First-principles data

At the SCAN level, Mo2SSe3 (space group P3m1) shows a theoretical largest gap near EF of 0.790 eV and a theoretical HOMO-LUMO energy gap ΔEHL of 0.790 eV.

According to r2SCAN, Hf incorporated on the Zr sublattice in C15 ZrMo2 (space group Fd-3m) (12.5% Hf) has an average DOS within approximately ±0.4 eV of the Fermi level of 0.556 states/eV per atom.